Simulation summary

- hydrogenated amorphous SiCN with 21 atomic percent hydrogen (simulated as Si46N32C26H28), one Xe atom, deepest energy well in a single cell, centered 2.22 Å from the closest atom of the undisturbed matrix, with a closest contact of 2.30 Å between Xe and H: r2SCAN+rVV10 (remark: not checked against measurements; the glass is a bond-switching model) solution energy (from the free gas, negative if bound) 0.94 eV, zero-point correction to the solution energy 0.02 eV
- a-SiO2 with a surface OH coverage of 4.1 per nm², inhibitor layer of FC6H4NH2 (bound by FC6H4NH2 + OH* → C6H5NF* + H2O), 1.45 nm² supercell, coverage of 0.7 molecules/nm²: r2SCAN+rVV10 (remark: one patch of a glass that a learned potential made; the slab has a lower form; this layer may not form) mean length of the N-Si bonds to the surface 1.70 Å, mean Bader charge of a molecule's largest adsorbed fragment -0.78 e, change in the cell's dipole moment from the uninhibited surface (positive if its positive end points outward) 0.16 e Å
- orthorhombic hafnium disilicide (space group Cmcm), decohesion between adjacent (001) planes, C49 structure, axes c < a < b, cut between atomic planes 1.82 Å apart, with Hf and Si outermost on both sides: r2SCAN rigid separation energy (at a rigid opening of 1.05 Å) 2.415 J/m², rigid separation energy (at a rigid opening of 1.4 Å) 2.825 J/m², rigid separation energy (at a rigid opening of 1.9 Å) 3.106 J/m², rigid separation energy (at a rigid opening of 2.6 Å) 3.275 J/m², rigid separation energy (at a rigid opening of 3.6 Å) 3.395 J/m², rigid separation energy (rigidly separated, far apart) 3.458 J/m²
- gas-phase dissociation MoCl5(SMe) → MoCl4(SMe) + Cl: B2GP-PLYP-D3(BJ)//ωB97X-D3(BJ) (remark: not checked against measurements) bond dissociation energy at 0 K 1.05 eV
- dissociation of adsorbed SiHF3 into SiF3* and H* on Si-terminated t-MoSi2(112) (tetragonal): rev-vdW-DF2 (remark: this method missed its lab check) activation barrier from the adsorbed reactant 0.67 eV, energy of the transition state relative to the gas-phase reactant 0.43 eV
- CH3NC(CH3)NCH2* → CH3NC(CH3)NCH* + H* on Ir(111): harmonic transition-state theory on rev-vdW-DF2 (remark: this method missed its lab check on barriers) log10 of the forward rate constant in s⁻¹ (200 °C) 5.5, log10 of the forward rate constant in s⁻¹ (300 °C) 6.8, log10 of the forward rate constant in s⁻¹ (400 °C) 7.7, log10 of the backward rate constant in s⁻¹ (300 °C, per site at unit coverages) 6.5, log10 of the reaction probability per collision from the gas (300 °C) 0.0
- β-gallia (space group C2/m), Si_Ga–Va_Ga center, charge -1, spin 1/2, on the Ga site with 4 O at a mean 1.84 Å and the Ga site with 4 O at a mean 1.84 Å, about Cs symmetry, nucleus: Ga with 4 O at 1.83 to 1.87 Å, 4.14 Å from the atom with the most spin, mean of 2 alike: DD-PBE0 on HSE06 geometries (remark: this charge is never the stable one; the isotropic part lacks core polarization) isotropic ⁶⁹Ga hyperfine coupling a -5.01 MHz, axial ⁶⁹Ga hyperfine coupling b (A∥ = a + 2b) 0.71 MHz
- the first transition state in the aqueous cleavage of the Si-C bond of Si(OH)3-CH3 (a cluster model of a low-k organosilicate) by OH⁻, 3 further explicit waters, etchant at 1 mol/L, associative path; at this point: Si-O forms: ωB97M-V/SMD//B3LYP-D4 Si-C Wiberg bond order (bond to the leaving group) 0.78, intrinsic atomic orbital charge on the central Si 1.80 e, intrinsic atomic orbital charge on the leaving C -0.93 e, Si-O Wiberg bond order (forming bond) 0.20
- COOH* → CO2* + H* on Mo(111): r2SCAN+rVV10//rev-vdW-DF2 (remark: the same calculation in rev-vdW-DF2 missed its lab check) activation barrier from the adsorbed reactant 0.52 eV
- beta-trisilicon tetranitride, Pt_i, charge -1, spin 1/2, about C3h symmetry, nucleus: N with 3 Si at 1.72 to 1.76 Å, 2.93 Å from the atom with the most spin, mean of 6 alike: r2SCAN on HSE06 geometries (remark: this charge is never the stable one) quadrupole coupling eQVzz/h of ¹⁴N -2.26 MHz, net spin on the atom (in its Voronoi cell) 0.035 electrons
- HfO2 in the polar orthorhombic Pca2_1 structure with Mo replacing 12.5% of the cations and 6.25% of the cation sites left empty for charge compensation, zero stress, single Hf26Mo4O64 SQS, single domain, axis 1 ∥ long axis, axis 3 ∥ P (fluorite reference): LDA (remark: not checked against measurements; uncertain, as one strain is very soft; functionals disagree widely) piezoelectric constant d33 -2.3 pm/V
- the reaction CH3OH* → CH3O* + H* on N/Ti-terminated TiN(100): r2SCAN+rVV10//rev-vdW-DF2 (remark: not checked against measurements) reaction energy (each species adsorbed separately) -0.46 eV
- monoclinic P21/c Hf0.5Zr0.5O2 co-doped with Sc (12.5%) and Ta (12.5%) on the cation sublattice, zero stress, one Hf12Zr12Sc4Ta4O64 special quasirandom structure (SQS): r2SCAN mean static permittivity (at fixed strain) 19.6, lowest principal static permittivity (at fixed strain) 16.0, middle principal static permittivity (at fixed strain) 20.4, highest principal static permittivity (at fixed strain) 22.4
- hexagonal ruthenium metal (space group P6_3/mmc), Zn_Ru: LAK + defect scattering theory residual resistivity in the dilute limit (averaged over directions) 6.45 μΩ cm per at.%
- Si-H cleavage by H2O(l) in SiF3-H, associative reaction in pure water with 3 more waters included explicitly: ωB97M-V/SMD//B3LYP-D4 (remark: this method missed its lab check) Gibbs energy barrier at 25 °C (largest rise from the reactants or any minimum reached first) 64.2 kJ/mol, log10 of the Eyring rate per bond in s⁻¹ (25 °C, in pure water) 1.5
- gaseous SiH3(OPh), name: (phenoxy)silane: ωB97M-V without VV10//ωB97X-D3(BJ) dipole moment 0.62 D
- TiSi (space group Pnma), N migration by the interstitial mechanism, at the highest saddle for diffusion along [010], N next to 1 Si and 2 Ti: r2SCAN (remark: rough, from a coarse k-mesh) relaxation volume 11.7 Å³
- antipolar Pbca-ZrO2 with 6.25% of the host cations replaced by germanium, zero stress, one Zr30Ge2O64 special quasirandom structure (SQS): LDA (remark: not checked against measurements) shortest edge of the pseudocubic cell 4.980 Å, middle edge of the pseudocubic cell 5.016 Å, longest edge of the pseudocubic cell 5.180 Å
- TiN(001)/monoclinic HfO2(010)/TiN(001) capacitor with excess oxygen (3.7 atoms/nm²), Hf atom (bonded to 6 O at 2.04 to 2.16 Å; 3.4 Å into the monoclinic HfO2(010) from the electrode's outer plane) in a stack: r2SCAN ΔSCF (remark: atoms' shifts narrowly missed their lab check; one small model of the interface; a final state screened by an electron from the metal, up to 1 eV under the poorly screened one; the shift's zero is unsure by a few tenths of an eV; the frozen core made Hf's shifts 21% too large in test molecules) core-level Hf 4f binding-energy shift (relative to the mean line 3 to 5.5 Å from the metal in the monoclinic HfO2(010)) 0.04 eV
- substitutional fluorine impurity (F_O) in low-density (4.75 g cm⁻³) amorphous InGaZnO4, at EF = E_CBM, against ½F2 and ½O2: HSE06 (remark: a learned potential made the glass; not checked against measurements) standard deviation over sites of the formation energy (charge +1) 0.28 eV
- hexagonal CaRh3B2 (space group P6/mmm), r2SCAN-optimized geometry: LAK ballistic conductance per area (across the (0001) plane) 0.395 ×10¹⁵ S/m², ballistic conductance per area (across the (10-10) plane) 0.274 ×10¹⁵ S/m², ballistic conductance per area (across the (11-20) plane) 0.285 ×10¹⁵ S/m², ballistic conductance per area (across the (10-11) plane) 0.369 ×10¹⁵ S/m²
- gas-phase ion-pair formation e⁻ + Ge(OH)(OtBu) → Ge(OtBu)⁺ + OH⁻ + e⁻: PBE0-D3(BJ)//ωB97X-D3(BJ) (remark: not checked against measurements) thermochemical threshold energy at 0 K 9.00 eV
- hexagonal Zr5GaSn3 (space group P6_3/mcm), r2SCAN-optimized geometry: HSE06 + Boltzmann transport with a constant relaxation time (remark: the same calculation in r2SCAN missed its lab check on Hall coefficients for a constant mean free path; the mean Hall coefficient's sign depends on the scattering that is assumed; may not be converged; so anisotropic that a polycrystal's value can lie far from the mean) ordinary weak-field Hall coefficient at 295 K (negative if electron-like) (field along a) -0.052 ×10⁻¹⁰ m³/C, ordinary weak-field Hall coefficient at 295 K (negative if electron-like) (field along c) -0.714 ×10⁻¹⁰ m³/C, ordinary weak-field Hall coefficient at 295 K (negative if electron-like) (averaged over directions) -0.273 ×10⁻¹⁰ m³/C
- SiH2Cl2 adsorbed on Si-terminated Mo5Si3(110): rev-vdW-DF2 zero-point energy change on adsorption -0.03 eV, net Bader charge on the adsorbate -0.46 e, work function change on adsorption (one adsorbate per 1.01 nm²) 0.21 eV, highest harmonic wavenumber of the adsorbate 1613 cm-1
- O vacancy near the interface, SiO2 on Si3N4, interface 2, depth 4.1 Å into a-SiO2, 2 silicon neighbors: TASK (remark: one site in one model; not converged with the cell's size; the same calculation in HSE06 missed its lab check) transition level above valence band of amorphous Si3N4 (+2/+1) 0.69 eV, transition level above valence band of amorphous Si3N4 (+1/-1) 1.43 eV
- gas-phase dissociative electron attachment e⁻ + ZrCl(NMe2)2 → ZrCl(NMe2)⁻ + NMe2: r2SCAN-D4//ωB97X-D3(BJ) (remark: not checked against measurements) thermochemical threshold energy at 0 K 3.12 eV
- Pt2Al3 (space group P-3m1), off-center Cl on Al's site, the 1a Al site: PBEsol + defect scattering theory (remark: not checked against measurements; spin-orbit coupling would change it) residual resistivity in the dilute limit (averaged over directions) 27.1 μΩ cm per at.%
- C at the Σ3 (111)[1-10] symmetric tilt grain boundary in bcc W, interstitial, 2.87 solute atoms per nm²: PBEsol + Landauer transport (remark: the same calculation in r2SCAN missed its lab check on pure metals' clean boundaries; the functionals differ widely on the added resistance; may not be converged) specific resistance added to the clean boundary's -0.13 fΩ m², specific resistance 1.28 fΩ m², mean electron reflection probability 54.3 %, Landauer conductance per area 0.4248 ×10¹⁵ S/m²
- Al(CH3)I dissociation into AlI and CH3 on the Al-terminated (110) surface of γ-TiAl: rev-vdW-DF2 (remark: this method puts whole depositions too far uphill) reaction energy (each species adsorbed separately) 0.35 eV
- gaseous YBr2(NH2)⁺, doublet, cation of: amidodibromoyttrium: ωB97X-D3(BJ) highest Hirshfeld spin population on one Br atom 0.17, Hirshfeld spin population on the amido ligand 0.82
- gaseous Nb2Cl6O2 in the saturated vapor over solid NbOCl3, polymeric chains, space group P-421m, 4 formula units in the primitive cell: r2SCAN+rVV10//rev-vdW-DF2 (remark: the same calculation in rev-vdW-DF2 missed its lab check on differences between like compounds; melting and decomposition are ignored; the crystal's vibrations may need more k-points) mole fraction (at the temperature where the vapor pressure is 1 Torr) 8.5e-05
- gas-phase dissociative electron attachment e⁻ + BMeI2 → BMeI⁻ + I: r2SCAN-D4//ωB97X-D3(BJ) (remark: not checked against measurements) thermochemical threshold energy at 0 K 2.61 eV